SCAN gives AlC2Ta2Zr3 (space group P3m1, #156) a mean density of states in a window of roughly ±0.2 eV centred on EF of 0.614 states/eV per atom.
LDA (VWN) gives Rh2Pt5 (space group C2/m) (+1% uniaxial strain along [100]) a mean density of states in a window of roughly ±0.2 eV centred on EF of 1.870 states/eV per atom.
r2SCAN predicts that BaPt2SrZn3 (space group Cm, #8) (at the lattice parameters of BaSrPt2Al3) has a mean density of states in a window of roughly ±0.2 eV centred on EF of 0.479 states/eV per atom.
r2SCAN+SOC predicts that GaNNb3 (space group Cmcm, #63) ((001) in-plane biaxial strain of -1.6%) has a mean density of states in a window of roughly ±0.2 eV centred on EF of 0.473 states/eV per atom.
LDA predicts that Au3GaMn (space group P21/m, #11) (in the ferromagnetic phase) has a mean density of states in a window of roughly ±0.2 eV centred on EF of 0.315 states/eV per atom, a spin polarization around the Fermi energy of -5.86 % and a highest spin moment of any atom of 3.754 μ_B.
r2SCAN predicts that MgCuSb (space group P63/mmc) has a mean density of states in a window of roughly ±0.2 eV centred on EF of 0.113 states/eV per atom.
PBEsol predicts that FeIrSi2Y (space group I-4m2, #119) ((001) in-plane biaxial strain of -2%) has a mean density of states in a window of roughly ±0.2 eV centred on EF of 0.543 states/eV per atom, a strain energy of 12.91 meV atom⁻¹ and an average in-plane stress (tensile positive) of -6.498 GPa.
r2SCAN predicts that Ca3PdCu (space group P21/m) has a mean density of states in a window of roughly ±0.2 eV centred on EF of 0.447 states/eV per atom.
r2SCAN predicts that TiAlCo2 (space group P4/mmm) has a mean density of states in a window of roughly ±0.2 eV centred on EF of 0.308 states/eV per atom, a mean carrier speed at the Fermi energy of 4.300 10⁵ m/s, a spin polarization around the Fermi energy of 94.74 %, a G_VRH of 109.8 GPa, a modulus of elasticity (Hill average) of 273.3 GPa and a C11 of 335.8 GPa.
r2SCAN gives CGeSi (space group I-4m2, #119) a mean density of states in a window of roughly ±0.2 eV centred on EF of 0.106 states/eV per atom.
PBEsol gives SnGe2SeTe2 (space group P-3m1) a mean density of states in a window of roughly ±0.2 eV centred on EF of 0.029 states/eV per atom.
r2SCAN gives As4B2In3N (space group Imm2, #44) a mean density of states in a window of roughly ±0.2 eV centred on EF of 0.157 states/eV per atom.